Computed values

formula  system  theory  remark  result
indium gallium oxide (amorphous, 3 In per 1 Ga)  In atom (bonded to 5 O; 3.41 Å from the defect) at an O vacancy (charge +2; the missing O was bonded to 1 In and 2 Ga; nearest metals Ga at 2.1 Å, In at 2.3 Å, Ga at 2.8 Å, In at 3.4 Å and Ga at 3.4 Å)  LAK on r²SCAN geometries  such values missed their lab check, which had only other elements; a learned potential made the glass; includes a lasting rearrangement of the glass  C_Q(¹¹⁵In) -142 MHz
amorphous indium gallium zinc oxide with an atomic ratio of In:Ga:Zn = 4:1:1  In atom (bonded to 5 O at 2.05 to 2.19 Å), defect-free, quenched sample 2  LAK on r²SCAN geometries  such values missed their lab check, which had only other elements; a learned potential made the glass; the sign means little, as η is near 1  C_Q(¹¹⁵In) 81 MHz
amorphous indium gallium zinc oxide with an atomic ratio of In:Ga:Zn = 2:1:2  In atom (neighbours O at 2.06, 2.17, 2.22 and 2.34 Å; H at 1.93 and 1.94 Å; nearest metal In at 2.88 Å; 1.93 Å from the defect) at an O vacancy holding two H (charge 0; as two H on metals; the missing O was bonded to 2 In and 2 Zn; nearest metals In at 2.2 Å, In at 2.2 Å, Zn at 2.6 Å, Zn at 3.1 Å and In at 3.7 Å)  LAK on r²SCAN geometries  such values missed their lab check, which had only other elements; a learned potential made the glass; the sign means little, as η is near 1  C_Q(¹¹⁵In) -216 MHz; quadrupolar asymmetry 0.97
amorphous InGaZnO4 of low density (5.24 g/cm³)  In atom (bonded to 5 O; 3.59 Å from the defect) at interstitial H (charge -1; as a hydroxyl; nearest metals Zn at 2.3 Å, Zn at 2.6 Å, In at 2.9 Å, In at 3.0 Å and In at 3.3 Å)  LAK on r²SCAN geometries  such values missed their lab check, which had only other elements; a learned potential made the glass; metals trap two of the electrons, and in HSE06 such forms are almost never as stable as charge +1  C_Q(¹¹⁵In) -267 MHz
indium zinc oxide (amorphous, 1 In per 1 Zn)  In atom (bonded to 5 O and 1 H; to 6 O without the defect; 1.97 Å from the defect) at an O vacancy holding one H (charge +1; as H on metal; the missing O was bonded to 1 In and 3 Zn; nearest metals Zn at 1.7 Å, In at 2.2 Å, Zn at 2.4 Å, Zn at 2.5 Å and In at 3.3 Å)  LAK on r²SCAN geometries  such values missed their lab check, which had only other elements; a learned potential made the glass  C_Q(¹¹⁵In) -63 MHz
amorphous indium gallium zinc oxide with an atomic ratio of In:Ga:Zn = 10:1:1  In atom (neighbours O at 2.01, 2.10, 2.11 and 2.20 Å; H at 1.99 Å; nearest metal In at 3.06 Å; 1.99 Å from the defect) at an O vacancy holding two H (charge +2; as one H on metal and a hydroxyl; the missing O was bonded to 4 In; nearest metals In at 2.1 Å, In at 2.2 Å, In at 2.3 Å, In at 2.3 Å and In at 3.4 Å)  LAK on r²SCAN geometries  such values missed their lab check, which had only other elements; a learned potential made the glass  C_Q(¹¹⁵In) 210 MHz; quadrupolar asymmetry 0.51
indium zinc oxide (amorphous, 1 In per 2 Zn)  In atom (bonded to 5 O; to 6 O without the defect; 2.37 Å from the defect) at an O vacancy (charge 0; the missing O was bonded to 2 In and 2 Zn; nearest metals In at 2.0 Å, Zn at 2.0 Å, Zn at 2.1 Å, In at 2.4 Å and Zn at 3.4 Å)  HSE06 on r²SCAN geometries  such values missed their lab check, which had only other elements; a learned potential made the glass; it may ionize in a larger cell  C_Q(¹¹⁵In) -285 MHz
indium zinc oxide (amorphous, 2 In per 1 Zn)  In atom (bonded to 5 O; to 6 O without the defect; 2.24 Å from the defect) at an O vacancy holding one H (charge -1; as H on metal; the missing O was bonded to 3 In and 1 Zn; nearest metals Zn at 1.8 Å, In at 1.8 Å, In at 2.2 Å, Zn at 2.9 Å and In at 3.2 Å)  HSE06 on r²SCAN geometries  such values missed their lab check, which had only other elements; a learned potential made the glass; it may ionize in a larger cell; metals trap two of the electrons, and in HSE06 such forms are almost never as stable as charge +1  C_Q(¹¹⁵In) 271 MHz
amorphous In-Ga oxide (In:Ga = 1:1)  In atom (bonded to 5 O at 2.13 to 2.34 Å), defect-free, quenched sample 3  LAK on r²SCAN geometries  such values missed their lab check, which had only other elements; a learned potential made the glass  C_Q(¹¹⁵In) 282 MHz
amorphous indium gallium zinc oxide with an atomic ratio of In:Ga:Zn = 2:1:1  In atom (bonded to 6 O at 2.09 to 2.33 Å), defect-free, quenched sample 5  r²SCAN  such values missed their lab check, which had only other elements; a learned potential made the glass  C_Q(¹¹⁵In) -242 MHz; quadrupolar asymmetry 0.88
amorphous indium gallium zinc oxide with an atomic ratio of In:Ga:Zn = 1:1:2  In atom (bonded to 5 O; 2.74 Å from the defect) at interstitial H (charge +1; as a hydroxyl; nearest metals In at 2.5 Å, Zn at 2.5 Å, In at 2.7 Å, In at 2.7 Å and Zn at 2.7 Å)  HSE06 on r²SCAN geometries  such values missed their lab check, which had only other elements; a learned potential made the glass; the sign means little, as η is near 1  C_Q(¹¹⁵In) -196 MHz
amorphous indium gallium zinc oxide with an atomic ratio of In:Ga:Zn = 3:1:2  In atom (bonded to 6 O at 2.18 to 2.35 Å), defect-free, quenched sample 6  r²SCAN with semicore states  such values missed their lab check, which had only other elements; a learned potential made the glass  C_Q(¹¹⁵In) 198 MHz
amorphous In2O3  In atom (bonded to 6 O; to 5 O without the defect; 3.47 Å from the defect) at an O vacancy (charge +2; the missing O was bonded to 4 In; nearest metals In at 1.9 Å, In at 2.3 Å, In at 2.6 Å, In at 2.8 Å and In at 3.0 Å)  HSE06 on r²SCAN geometries  such values missed their lab check, which had only other elements; a learned potential made the glass  C_Q(¹¹⁵In) 334 MHz
amorphous indium gallium zinc oxide with an atomic ratio of In:Ga:Zn = 2:1:3  In atom (bonded to 5 O; 3.21 Å from the defect) at interstitial H (charge -1; as a hydroxyl; nearest metals Zn at 2.5 Å, Zn at 2.5 Å, Zn at 2.6 Å, In at 2.7 Å and In at 2.7 Å)  HSE06 on r²SCAN geometries  such values missed their lab check, which had only other elements; a learned potential made the glass; metals trap two of the electrons, and in HSE06 such forms are almost never as stable as charge +1; includes a lasting rearrangement of the glass  C_Q(¹¹⁵In) 300 MHz
amorphous indium gallium zinc oxide with an atomic ratio of In:Ga:Zn = 5:1:6  In atom (bonded to 4 O at 2.03 to 2.08 Å), defect-free, quenched sample 1  r²SCAN with semicore states  such values missed their lab check, which had only other elements; a learned potential made the glass  C_Q(¹¹⁵In) 328 MHz
amorphous indium gallium zinc oxide with an atomic ratio of In:Ga:Zn = 4:2:3  In atom (bonded to 6 O; 3.69 Å from the defect) at an O vacancy (charge +2; the missing O was bonded to 1 In, 1 Ga and 1 Zn; nearest metals Zn at 2.0 Å, Ga at 2.5 Å, In at 2.5 Å, Zn at 3.2 Å and Ga at 3.6 Å)  r²SCAN  such values missed their lab check, which had only other elements; a learned potential made the glass  C_Q(¹¹⁵In) 222 MHz; quadrupolar asymmetry 0.62
amorphous In-Ga-Zn oxide (In:Ga:Zn = 2:2:1)  In atom (bonded to 5 O at 2.06 to 2.23 Å), defect-free, quenched sample 3  r²SCAN  such values missed their lab check, which had only other elements; a learned potential made the glass  C_Q(¹¹⁵In) 163 MHz; quadrupolar asymmetry 0.89
amorphous indium gallium zinc oxide with an atomic ratio of In:Ga:Zn = 1:3:2  In atom (bonded to 6 O; 3.87 Å from the defect) at an O vacancy holding two H (charge 0; as two H on metals; the missing O was bonded to 1 Ga and 3 Zn; nearest metals Ga at 1.8 Å, Zn at 2.0 Å, Zn at 2.2 Å, Zn at 2.2 Å and Ga at 3.0 Å)  LAK on r²SCAN geometries  such values missed their lab check, which had only other elements; a learned potential made the glass; the sign means little, as η is near 1  C_Q(¹¹⁵In) 177 MHz
amorphous indium gallium zinc oxide with an atomic ratio of In:Ga:Zn = 3:1:1  In atom (bonded to 6 O; 3.42 Å from the defect) at interstitial H (charge -1; as a hydroxyl; nearest metals In at 2.7 Å, In at 2.8 Å, In at 2.9 Å, Ga at 2.9 Å and Zn at 3.1 Å)  r²SCAN  such values missed their lab check, which had only other elements; a learned potential made the glass; it may ionize in a larger cell; metals trap two of the electrons, and in HSE06 such forms are almost never as stable as charge +1; includes a lasting rearrangement of the glass  C_Q(¹¹⁵In) -143 MHz; quadrupolar asymmetry 0.31
indium gallium oxide (amorphous, 2 In per 1 Ga)  In atom (bonded to 6 O at 2.14 to 2.45 Å), defect-free, quenched sample 2  r²SCAN  such values missed their lab check, which had only other elements; a learned potential made the glass; the sign means little, as η is near 1  C_Q(¹¹⁵In) -177 MHz; quadrupolar asymmetry 0.94